Computed values

TM predicts that a neutral Sr vacancy in SrCaMnO4 (I4mm) (28-atom cell, from the pure elements) (remark: doubtful: it includes the strain energy of another functional's geometry) has an E_f of 8.6 eV.